First-principles data

r2SCAN gives Sr2Cu4BiAs3 (P-4m2) a volume of 20.1 A^3/atom.
r2SCAN gives Ca2Ni4PdAs3 (P-4m2) a resistivity × MFP, worst axis of 21.6 ×10⁻¹⁶ Ω m².
r2SCAN gives Mg8ZnGa2 (Immm) a resistivity × MFP, worst axis of 16.5 ×10⁻¹⁶ Ω m².
r2SCAN predicts that Ti5WC6 (C2/m) has a shear modulus G of 215 GPa, a modulus of elasticity of 515 GPa, a ν of 0.20, a density of 6.77 g/cc, a hydrostatic bulk modulus of 286 GPa and an elastic anisotropy (universal index) of 0.02.
r²SCAN+U shifted to the HSE06 gap gives CsMo(AsO4)2 (P-1) a n∞ of 1.91, a high-frequency dielectric constant of 3.65, an index of refraction n for 589 nm light of 1.91, a long-wavelength Δn of 0.072, a Δn at 589 nm of 0.322 and a photon energy hν at the 1 per micron onset of direct absorption of 1.86 eV.
r2SCAN predicts that NdRh2B2C (I4/mmm) has a shear modulus G of 65.1 GPa, a modulus of elasticity of 177 GPa, a ν of 0.36, a density of 8.39 g/cc, a hydrostatic bulk modulus of 207 GPa and an elastic anisotropy (universal index) of 1.3.
r2SCAN gives HfCoPdGa (F-43m) a Hf 5d partial density of states at the Fermi level per eV per Hf atom of 0.48, a Co 3d partial density of states at the Fermi level per eV per Co atom of 0.25, a Pd 4d partial density of states at the Fermi level per eV per Pd atom of 0.21, a Ga 4s partial density of states at the Fermi level per eV per Ga atom of 0.016 and a Ga 4p partial density of states at the Fermi level per eV per Ga atom of 0.23.
r2SCAN predicts that SmAu2Al2 (P4/nmm) has an absorption cross section per particle volume (C_abs/V) for a small sphere immersed in water, 400 to 700 nm of 23 μm²/μm³ and an absorption cross section per particle volume (C_abs/V) for a small sphere immersed in water, 700 to 1350 nm of 5.6 μm²/μm³.